Q: What does scalar-relativistic CCSD(T) give for an isolated neutral Ti–Ag atom pair (zero of energy at infinitely separated atoms, lowest electronic state obtained) (remark: not checked against measurements; less sure, as one determinant describes the pair poorly)?
A: The interaction potential at an internuclear distance of 2.2 Å is -0.466 eV.

Q: What does scalar-relativistic PBE0 give for an isolated neutral Si–Ca atom pair (zero of energy at infinitely separated atoms, lowest electronic state obtained) (remark: not checked against measurements)?
A: The interaction potential at an internuclear distance of 0.15 Å is 9935.7 eV, the interaction potential at an internuclear distance of 0.2 Å is 5699.4 eV, the interaction potential at an internuclear distance of 0.25 Å is 3595.9 eV, the interaction potential at an internuclear distance of 0.3 Å is 2461.9 eV, the interaction potential at an internuclear distance of 0.35 Å is 1753.9 eV and the interaction potential at an internuclear distance of 0.4 Å is 1238.5 eV.

Q: What does scalar-relativistic PBE0 give for an isolated pair of neutral Li and Ar atoms (lowest electronic state found, relative to the separate atoms) (remark: not checked against measurements)?
A: The interaction potential at an internuclear distance of 0.05 Å is 11049.4 eV, the interaction potential at an internuclear distance of 0.07 Å is 7056.5 eV, the interaction potential at an internuclear distance of 0.1 Å is 4207.5 eV, the interaction potential at an internuclear distance of 0.125 Å is 2972.3 eV, the interaction potential at an internuclear distance of 0.15 Å is 2210.7 eV and the interaction potential at an internuclear distance of 0.2 Å is 1360.1 eV.

Q: What does scalar-relativistic MP2 give for an isolated neutral Ga–Tc atom pair (zero of energy at infinitely separated atoms, lowest electronic state obtained) (remark: not checked against measurements)?
A: The interaction potential at an internuclear distance of 1.3 Å is 36.83 eV, the interaction potential at an internuclear distance of 1.4 Å is 23.25 eV, the interaction potential at an internuclear distance of 1.5 Å is 14.37 eV, the interaction potential at an internuclear distance of 1.6 Å is 8.246 eV, the interaction potential at an internuclear distance of 1.8 Å is 2.203 eV and the interaction potential at an internuclear distance of 2 Å is -0.084 eV.